Simulation summary

crystal, system, theory, "bandgap of the input band structure (HSE06 with spin-orbit coupling, negative if the bands overlap) [eV]"
cotunnite-type PbBr2, "temperature: 600, bands: hse06, doping: 20", r²SCAN's bands fitted to HSE06's (with spin-orbit coupling), 3.40